Computed values

## Pb on CdSe(10-10)
r²SCAN results
interfacial energy γ: 0.17 J/m2